DFT results

When wurtzite AlN with 16.7% Zn and 16.7% Si on the cation sublattice (uniform switching path through layered-hexagonal, (0001) film, ε_biax = +1%, one quasirandom Al32Zn8Si8N48 cell) is calculated with HSE06 on r2SCAN+rVV10 geometries, the calculated band gap (at the transition state) is 3.87 eV.